DFT results

[Cu(C₅H₁₀NO₂S)(H₂O)₂]⁰(aq), distorted tetrahedral, singlet, ligand bound by 1 amine N and 1 thioether S; ligand, in any protonation state: L-methioninate by B3LYP-D4/C-PCM with no outer waters -> bond length from Cu to the ligand's amine N 2.086 Å, bond length from Cu to the ligand's thioether S 2.266 Å, shortest bond length from Cu to water 2.143 Å, longest bond length from Cu to water 2.266 Å